Calculated properties

Bi₂SO₆ [No. 15], oxygen-site hydrogen (site 1 of 3), 2.78% H doping by ωB97X => total magnetic moment per cell 1 Bohr magnetons, max. atomic spin moment ms 0.440 Bohr magnetons
monoclinic zinc diarsenide(001) surface, thickness t = 3.9 Å by HSE06 => electron affinity 4.38 eV
CaSc₄Ni₅(110) surface [No. 123], thickness t = 9.0 Å by HSE06 => calculated bandgap energy 0.00 eV
TaNb2Si2 [P4/mbm] by WC (remark: doubtful: it includes the strain energy of another functional's geometry) => alloy formation enthalpy from the P4/mbm parent compounds Nb₃Si₂ and Ta₃Si₂ -20.93 meV per atom